First-principles data

We ran DFT (r2SCAN) on Pb substituting for In in CdIn2Se4 (I41/amd) (1 in 8) and found that its substitution energy is 1.2 eV.
When CoCu₅Al(100) (I4mm) (6.5 Å film) is calculated with hybrid DFT (HSE06), the net magnetic moment is 0.3 μB per atom.
We ran MS0 on a neutral C vacancy (next to 1 Hf, 3 Nb and 2 W) in HfNb4WC4 (P-1) (30-atom cell, from the pure elements) (remark: doubtful: it includes the strain energy of another functional's geometry) and found that its formation energy is 0.8 eV.
We ran DFT (LDA) on Ru₃NiAl₆(010) (Amm2) (4.3 Å film) (remark: doubtful: the smearing may have much effect on the result) and found that its work function is 4.7 eV.